Computed values

ZnFe₂Se₄ (space group Fd3̄m)
functional: PET-OMat-S (machine-learned potential)
remark: not the ground state
lowest optical phonon at the zone centre (negative if imaginary): -29.71 cm⁻¹

ZnAg3 (space group Pm-3m)
functional: DFT-PBE
lowest optical phonon at the zone centre (negative if imaginary): 93.84 cm⁻¹

YIn₅N₆ (space group P3̄m1)
functional: PET-OMat-S+D3(BJ) (machine-learned potential)
lowest optical phonon at the zone centre (negative if imaginary): 60.44 cm⁻¹

CsCl (space group Pm-3m), -3% biaxial strain in the (110) plane
functional: DFT-PBE
lowest optical phonon at the zone centre (negative if imaginary): 68.31 cm⁻¹
mean electronic relative permittivity: 2.814
experiment: unstrained CsCl (Pm-3m): electronic permittivity = 2.6 (table mostly at 300 K)

ordered W₀.₅Mo₀.₅SSe (space group P3m1), +3% biaxial strain in the (0001) plane
functional: GFN1-xTB (tight binding)
lowest optical phonon at the zone centre (negative if imaginary): 18.85 cm⁻¹

PbSi₃C₄ (space group Cm)
functional: DFT-PBEsol
lowest optical phonon at the zone centre (negative if imaginary): 118.3 cm⁻¹

Mn3Ge (space group Pm-3m)
functional: DFT-PBEsol
lowest optical phonon at the zone centre (negative if imaginary): 183.2 cm⁻¹

lanthanum lutetium oxide (space group P3m1), +2% biaxial strain in the (0001) plane, other dimensions held
functional: DFT-PBEsol
lowest optical phonon at the zone centre (negative if imaginary): 93.21 cm⁻¹
mean electronic relative permittivity: 4.748
long-wavelength refractive index (mean over directions): 2.179
birefringence (extraordinary less ordinary index): -0.027

HfVNi₂ (space group P4/mmm)
functional: DFT-PBEsol
lowest optical phonon at the zone centre (negative if imaginary): 97.08 cm⁻¹

MgZnHfSiO₆ (space group R3)
functional: MACE-MPA-0 (machine-learned potential)
lowest optical phonon at the zone centre (negative if imaginary): 130.1 cm⁻¹

aluminium nitride (space group Fm3̄m), +0.8% biaxial strain in the (111) plane
functional: DFT (r2SCAN)
lowest optical phonon at the zone centre (negative if imaginary): 454.6 cm⁻¹

CaPb₃I₈, sheet, +0.75% biaxial strain in its plane
functional: PET-MAD-S 1.6 (machine-learned potential)
lowest optical phonon at the zone centre (negative if imaginary): 25.45 cm⁻¹

ordered Mg₀.₅Zn₀.₅O (space group P3m1), -2% uniaxial strain along [0001]
functional: SevenNet-l3i5 (machine-learned potential)
lowest optical phonon at the zone centre (negative if imaginary): 133.0 cm⁻¹

PbGe3Si2N8 (space group Pm)
functional: MACE-MPA-0 (machine-learned potential)
lowest optical phonon at the zone centre (negative if imaginary): 40.30 cm⁻¹

HfSiC2 (space group P63mc)
functional: SevenNet-l3i5 (machine-learned potential)
lowest optical phonon at the zone centre (negative if imaginary): 48.47 cm⁻¹

ReO3-type tungstic oxide
functional: DFT (r2SCAN)
lowest optical phonon at the zone centre (negative if imaginary): -275.0 cm⁻¹

TiWO₅ (space group I4mm)
functional: DFT-PBE
lowest optical phonon at the zone centre (negative if imaginary): -178.7 cm⁻¹

ScTlSe₂ (space group R3̄m), -3.6% uniaxial strain along [0001], other dimensions held
functional: DFT (r2SCAN)
lowest optical phonon at the zone centre (negative if imaginary): 54.44 cm⁻¹

manganese dibromide, sheet, +1% biaxial strain in its plane
functional: MACE-MPA-0 (machine-learned potential)
lowest optical phonon at the zone centre (negative if imaginary): 70.24 cm⁻¹

Sr2CP2Cl2 (space group C2/m), -2% biaxial strain in the (001) plane
functional: PET-OMat-S+D3(BJ) (machine-learned potential)
lowest optical phonon at the zone centre (negative if imaginary): 47.02 cm⁻¹

ordered MgBr₁.₅I₀.₅ (space group P3m1)
functional: PBE+D3(BJ)
lowest optical phonon at the zone centre (negative if imaginary): 24.13 cm⁻¹
mean electronic relative permittivity: 3.700

Mn₂FePtPd₄ (space group Pmm2)
functional: MACE-MPA-0 (machine-learned potential)
remark: not the ground state
lowest optical phonon at the zone centre (negative if imaginary): 88.77 cm⁻¹

CuAlSiSe₄ (space group I4̄)
functional: DFT-PBE
lowest optical phonon at the zone centre (negative if imaginary): 72.65 cm⁻¹
mean electronic relative permittivity: 7.962

ordered CsTa₀.₅Nb₀.₅O₃ (space group Fm3̄m)
functional: MACE-MPA-0 (machine-learned potential)
lowest optical phonon at the zone centre (negative if imaginary): -308.2 cm⁻¹